Simulation summary

DFT-PBEsol predicts that triclinic AgInGeTe₃S (P1) (remark: doubtful) has an average electronic part of the relative permittivity of 11.40 and a n∞ (orientational average) of 3.377.
DFT-PBEsol predicts that rhombohedral LiScPb₂O₆ (R3) (+0.8% [112̄0] uniaxial strain) (remark: doubtful) has an average electronic part of the relative permittivity of 6.302 and a n∞ (orientational average) of 2.510.
DFT (r2SCAN) predicts that rhombohedral TlGaF₆ (R3̄) has an average electronic part of the relative permittivity of 2.554, a n∞ (orientational average) of 1.598 and a birefringence n∥ − n⊥ relative to the optic axis of 0.023.
DFT (r2SCAN) gives tetragonal MgInAlSe₄ (I4̄) an average electronic part of the relative permittivity of 5.321, a n∞ (orientational average) of 2.307 and a birefringence n∥ − n⊥ relative to the optic axis of 0.038.
DFT-PBEsol gives SrGa2S2Se2 (Cccm) an average electronic part of the relative permittivity of 6.113 and a n∞ (orientational average) of 2.472.
DFT-PBEsol gives SrLaF5 (C2/c) an average electronic part of the relative permittivity of 2.594 and a n∞ (orientational average) of 1.611.
DFT (LDA) gives rhombohedral CsBrI₂ (R3̄m) an average electronic part of the relative permittivity of 4.466 and a n∞ (orientational average) of 2.113.
AM05 predicts that orthorhombic MgAlInS₄ (P222) has an average electronic part of the relative permittivity of 4.963 and a n∞ (orientational average) of 2.228.
DFT-PBEsol predicts that NaAg3Cl3Br (P4/mmm) has an average electronic part of the relative permittivity of 4.947 and a n∞ (orientational average) of 2.224.
DFT (LDA) predicts that monoclinic KNaTeBr₂Cl₄ (C2) has an average electronic part of the relative permittivity of 3.256 and a n∞ (orientational average) of 1.804.
r2SCAN+D3(BJ) gives monoclinic CsI₂ (C2/m) ((100) plane strained biaxially by -2%) an average electronic part of the relative permittivity of 4.189 and a n∞ (orientational average) of 2.047.
r2SCAN+D3(BJ)-ATM gives InAl4SbAs4 (Imm2) (+1.5% biaxial strain in the (001) plane, other dimensions held) (remark: doubtful) an average electronic part of the relative permittivity of 9.559 and a n∞ (orientational average) of 3.092.